DFT results

[r2SCAN, of the electrons alone, at long wavelengths] ScN₃Cl₂ [No. 2]: n_max − n_min = 0.623, index of refraction (n) = 1.934
[r2SCAN+rVV10] RaHfSeS2 [Ima2]: E_form = -2.04 eV atom⁻¹
[r2SCAN+rVV10] CsGaTe2 [I-4m2]: calculated smallest direct band-gap energy Eg,dir = 0.90 eV
[r2SCAN, of the electrons alone, at long wavelengths] KBiF6 [Ia-3]: n_max − n_min = 0.000, index of refraction (n) = 1.464
[DFT (r2SCAN)] CuY₂Si₃ [No. 191]: V/N = 18.7 Å^3/atom
[DFT (LDA)] Ir₂H [No. 162]: absorption length at 30.4 nm (TDDFT) = 14.0 nm, absorption length at 58.4 nm (TDDFT) = 4.1 nm, 30.4 nm reflectivity calculated with time-dependent DFT = 2.22 %, 58.4 nm reflectivity calculated with time-dependent DFT = 30.0 %
[DFT (r2SCAN)] Ag₅Pd₄Pr [No. 123]: bulk modulus B = 116 GPa
[DFT (r2SCAN)] Ga₂Te₃ (gallium(III) telluride) [No. 9]: ρ_calc = 5.40 g cm⁻³, energy relative to the most stable decomposition products = -3 meV per atom, energy of cohesion = 2.90 eV atom⁻¹; vs measured: Ga2Te3 (F-43m): cohesive energy 3.04 eV per atom (heats of formation); Ga2Te3 (α, F-43m): density 5.57 g/cm³ (300 K)
[vdW-DF-cx] Tl₂BeF₄ (thallium fluoroberyllate) [No. 143]: E_form = -2.41 eV atom⁻¹
[r2SCAN with the coupling to phonons] Be₂LiP₂ [No. 164]: linear specific heat coefficient at the r2SCAN level = 6.09 mJ/(mol K²)
[r2SCAN+rVV10] Hg2I2ClF [Cm]: total magnetic moment per atom = 0.00 μ_B/atom
[DFT (r2SCAN)] ScZrCd [I4mm]: total magnetic moment per atom = 0.00 μ_B/atom